Calculated properties

clean Mo(110) surface, Si(NCO)4 adsorbed on a full inhibitor layer of butanethiol (bound by BuSH → C4H9S* + ½ H2; 5.9 per nm²), less one molecule per cell,, 1.54 nm² surface unit cell
functional: optB88-vdW//r2SCAN+rVV10
remark: not checked against measurements
molecular adsorption energy, E(surface + molecule) − E(surface) − E(molecule): -0.72 eV

a-SiO₂ (4.1 OH/nm²), TiBr4 adsorbed on a full inhibitor layer of (dimethylamino)trimethylsilane (bound by SiMe3(NMe2) + H* → SiC3H9* + C2H7N; 2.8 per nm²), less one molecule per cell,, 1.45 nm² surface unit cell
functional: ωB97M-V//r2SCAN+rVV10
remark: not checked against measurements; one patch of a glass that a learned potential made; the slab has a lower form
molecular adsorption energy, E(surface + molecule) − E(surface) − E(molecule): -0.59 eV

θ-TaN(0001), with a full layer of NH in the places of the next N, MoO2Cl2 adsorbed, 0.89 nm² surface unit cell
functional: r2SCAN+rVV10
remark: not checked against measurements; crowded by its periodic images; the adsorbed molecule is an ion
molecular adsorption energy, E(surface + molecule) − E(surface) − E(molecule): -0.98 eV

a-Si₃N₄ with 4.3 NH₂/nm² and 4.3 NH/nm², tetrakis(dimethylamido)hafnium adsorbed on a full inhibitor layer of octylphosphonic acid (bound by OctPO3H2 + NH2* → PC8H18O3* + NH3; 4.3 per nm²), less one molecule per cell,, 1.16 nm² surface unit cell
functional: r2SCAN+rVV10
remark: not checked against measurements; one patch of a glass that a learned potential made; the reference layer relaxed to a lower form; the slab has a lower form
molecular adsorption energy, E(surface + molecule) − E(surface) − E(molecule): -0.66 eV

clean Cu(100) surface, MoCl5 adsorbed on a full inhibitor layer of (dimethylamino)trimethylsilane (bound by SiMe3(NMe2) → SiC5H14N* + ½ H2; 2.0 per nm²), 1.01 nm² surface unit cell
functional: r2SCAN+rVV10
remark: not checked against measurements; the adsorbed precursor is ionized, so this holds only at about one per cell
molecular adsorption energy, E(surface + molecule) − E(surface) − E(molecule): -2.11 eV

amorphous WO₃ with 4.1 OH/nm² (model of the native oxide on W), HfCl4 adsorbed on a full inhibitor layer of butylphosphonic acid (bound by BuPO3H2 + OH* → PC4H10O3* + H2O; 1.4 per nm²), less one molecule per cell,, 1.46 nm² surface unit cell
functional: r2SCAN+rVV10
remark: not checked against measurements; one patch of a glass that a learned potential made
molecular adsorption energy, E(surface + molecule) − E(surface) − E(molecule): -1.17 eV

Si(100)-(2×1), with one OH and one H on each dimer, and every OH on the same side of the row, RuO4 adsorbed, 1.18 nm² cell
functional: rev-vdW-DF2//r2SCAN+rVV10
remark: not checked against measurements; a lower, reacted state exists; an electron probably moves on adsorption
molecular adsorption energy, E(surface + molecule) − E(surface) − E(molecule): -0.69 eV

a-HfO₂ (6.7 OH/nm²), (cyclopentadienyl)tris(dimethylamido)zirconium adsorbed on a full inhibitor layer of aniline (bound by aniline + OH* → C6H6N* + H2O; 4.2 per nm²), 1.19 nm² surface unit cell
functional: rev-vdW-DF2//r2SCAN+rVV10
remark: not checked against measurements; one patch of a glass that a learned potential made
molecular adsorption energy, E(surface + molecule) − E(surface) − E(molecule): -0.65 eV

bare TiN(100), iodoethane adsorbed, 1.16 nm² cell
functional: optB88-vdW//r2SCAN+rVV10
remark: not checked against measurements
molecular adsorption energy, E(surface + molecule) − E(surface) − E(molecule): -0.70 eV

OH-covered wurtzite CoO(0001) (5.7 bridging OH/nm²) as a model for the native oxide on Co, bis(ethylcyclopentadienyl)ruthenium adsorbed on a full inhibitor layer of (dimethylamino)trimethylsilane (bound by SiMe3(NMe2) + H* → SiC3H9* + C2H7N; 2.8 per nm²), less one molecule per cell,, 1.40 nm² surface unit cell
functional: r2SCAN+rVV10
remark: not checked against measurements
molecular adsorption energy, E(surface + molecule) − E(surface) − E(molecule): -1.02 eV

clean W(110) surface, W(CO)6 adsorbed on a full inhibitor layer of butanethiol (bound by BuSH → C4H9S* + ½ H2; 6.1 per nm²), less one molecule per cell,, 1.48 nm² surface unit cell
functional: rev-vdW-DF2//r2SCAN+rVV10
remark: not checked against measurements; the reference layer relaxed to a lower form
molecular adsorption energy, E(surface + molecule) − E(surface) − E(molecule): -0.46 eV

clean Co(0001) surface, H2 adsorbed on a full inhibitor layer of acetylacetone (enol) (bound by Hacac → C5H7O2* + ½ H2; 2.7 per nm²), 1.47 nm² surface unit cell
functional: r2SCAN+rVV10
remark: this method missed its lab check on layers' densities and losses
molecular adsorption energy, E(surface + molecule) − E(surface) − E(molecule): -0.09 eV